First-principles data

Crystal & Space group & Case & Theory & Remark & Result \\
\hline
MgZn6Ga2 & Immm & neutral Ga interstitial, 27-atom cell, from the pure elements & vdW-DF-C09 & doubtful: it includes the strain energy of another functional's geometry & formation enthalpy 0.3 eV \\
Pd2AgCu3 & P4/mmm & (101) surface, 8.5 Å film & HSE06 & - & near-Fermi-level density of states (DOS, window half-width ≈ 0.2 eV) 0.203 states/eV per atom \\
La6AlSb2 & P-62m & (10-10) surface, 7.3 Å film & HSE06 & doubtful: it includes the strain energy of another functional's geometry & γ$_{surf}$ 0.8 J/m^2 \\
Cd3ZnSTe3 & R3m & - & MACE-MPA-0 (machine-learned potential) & - & volume per atom 32 Å³/atom \\
Ca$_4$RhPd$_3$ & P4/mmm & neutral rhodium vacancy, 32-atom simulation cell & r²SCAN & - & average outward relaxation of the first-neighbor shell around the defect 0.045 Å; greatest distance moved by any host atom 0.045 Å \\
PdRb$_2$I$_6$ & Fm-3m & (111)-oriented surface, 12.8 Å slab & r²SCAN & - & valence band maximum below the vacuum level 5.7 eV \\
ordered Zr$_{0.5}$Ti$_{0.5}$Ni$_2$Si$_6$ & C2/m & - & PBEsol & - & near-Fermi-level density of states (DOS, window half-width ≈ 0.4 eV) 0.429 states/eV per atom; mixing energy relative to TiNi$_2$Si$_6$ and ZrNi$_2$Si$_6$ in the Immm structure 8.460 meV per atom \\
SiO$_2$ & P1 & vanadium at the silicon position (site 2 of 4), site fraction 1/16 & HSE06 & - & calculated gap between the highest occupied and lowest unoccupied levels 3.134 eV; total spin moment per cell 1 μB; maximum spin magnetic moment on a single atom 0.789 μB \\
Ga$_3$B$_5$N$_4$As$_4$ & Cm & neutral nitrogen vacancy (site 1 of 4), pure-element reservoirs, 32-atom supercell & r²SCAN & doubtful & formation enthalpy 1.8 eV \\
FePt$_4$ & I4/m & - & HISS & - & calculated energy gap 0.0 eV \\
Sr$_2$Ru$_2$As$_2$N & C2/m & germanium at the arsenic position, site fraction 1/8 & HSE06 & - & near-Fermi-level density of states (DOS, window half-width ≈ 0.4 eV) 0.390 states/eV per atom \\
MgZrPtPd & F$\bar{4}$3m & zinc at the magnesium position, site fraction 1/8 & r²SCAN & - & near-Fermi-level density of states (DOS, window half-width ≈ 0.4 eV) 0.564 states/eV per atom \\
In$_5$GaP$_4$Sb$_2$ & Pm & tin at the indium position (site 1 of 5), site fraction 1/10 & LAK & doubtful: it includes the strain energy of another functional's geometry & substitution energy E$_{sub}$ 1.5 eV \\
Ta$_4$MoSi$_3$C$_8$ & P3m1 & neutral carbon vacancy (site 1 of 8), pure-element reservoirs, 48-atom supercell & HSE06 & doubtful: it includes the strain energy of another functional's geometry & formation enthalpy 2.2 eV \\
SbSeO & C2 & sheet, 4 layers & rVV10 & - & cleavage energy E$_{cl}$ 0.5 J/m^2 \\
HfSi2 & C2/c & Li substituting for Si (next to 4 Hf and 4 Si), 1 in 20 & r2SCAN+rVV10 & - & near-Fermi-level density of states (DOS, window half-width ≈ 0.4 eV) 0.209 states/eV per atom \\
CaLa2O4 & Fd-3m & neutral Ca vacancy, 28-atom cell & HSE06 & - & total spin moment per cell 2 μB \\
HfFeRhAl & F$\bar{4}$3m & (110) surface plane, 10.8 Å slab & PBEsol & - & near-Fermi-level density of states (DOS, window half-width ≈ 0.2 eV) 0.622 states/eV per atom; spin polarization P close to the Fermi level -32.68 %; maximum spin magnetic moment on a single atom 1.575 μB \\
ScAlO$_3$ perovskite & - & bromine at the oxygen position (site 1 of 2), site fraction 1/24 & r²SCAN & - & total spin moment per cell 1 μB \\
CaPd$_2$InGa & P4/nmm & (100) surface plane, 8.7 Å slab & WC & - & WF 3.9 eV \\
ilmenite CdSnO$_3$ & R$\bar{3}$ & lutetium at the tin position, site fraction 1/8 & WC & - & total spin moment per cell 0.990 μB; maximum spin magnetic moment on a single atom 0.094 μB \\
Ti$_2$HgBr$_4$ & C2/m & (010) surface plane, 5.2 Å slab & PBEsol & - & electron affinity 3.7 eV \\
PbMn$_2$Br$_6$ & - & sheet & BEEF-vdW & - & valence band maximum below the vacuum level 6.6 eV \\
MoOCl$_3$ & C2 & nitrogen at the oxygen position, site fraction 1/6 & rVV10 & - & substitution energy E$_{sub}$ 2.7 eV \\
Zr$_2$AgZn$_6$ & P6/mmm & neutral antisite zirconium on the zinc sublattice, 27-atom simulation cell & r²SCAN & - & average outward relaxation of the first-neighbor shell around the defect 0.127 Å; greatest distance moved by any host atom 0.471 Å \\
Pb$_2$AuI$_7$ & P$\bar{1}$ & - & HSE06 & - & calculated direct band gap 1.807 eV \\
A15 V$_3$Au & - & sodium at the gold position, site fraction 1/8 & PBEsol & - & substitution energy E$_{sub}$ 4.5 eV \\
MnGaSn & I4/mmm & - & PBEsol & - & near-Fermi-level density of states (DOS, window half-width ≈ 0.2 eV) 0.547 states/eV per atom; spin polarization P close to the Fermi level 5.34 %; maximum spin magnetic moment on a single atom 2.205 μB \\
IrRh$_4$ & R$\bar{3}$m & (10$\bar{1}$1) surface plane, 4.6 Å slab & r²SCAN & - & near-Fermi-level density of states (DOS, window half-width ≈ 0.2 eV) 1.795 states/eV per atom \\
ordered Mg$_{0.2}$Cd$_{0.8}$Se & I$\bar{4}$ & (100) surface plane, 4.8 Å slab & BEEF-vdW & doubtful: it includes the strain energy of another functional's geometry & γ$_{surf}$ 0.5 J/m^2 \\
Pt$_8$Ag & P$\bar{3}$1m & - & HSE06 & doubtful: it includes the strain energy of another functional's geometry & formation energy per atom 0.0 eV atom⁻¹ \\
YPtSi & Pnma & Zr substituting for Y, 1 in 8 & PBEsol & - & near-Fermi-level density of states (DOS, window half-width ≈ 0.4 eV) 0.417 states/eV per atom \\